Calculated properties

compound  case  theory  remark  adsorption energy, defined as E(adsorbate/surface) − E(surface) − E(free adsorbate) [eV]
tricarbonyl(1,3-cyclohexadiene)ruthenium adsorbed on amorphous SiO2 with 4.1 F per nm²  0.69 intact molecules per nm²  r2SCAN+rVV10  not checked against measurements; one small patch, and a learned potential made the glass; the surface is metastable, as it has a lower form  -0.77